First-principles data

| formula | space group | case | theory | electron effective mass [m0] |
|---|---|---|---|---|
| NaNbO2S | P4/mmm | at 15 GPa | SCAN | 0.25 |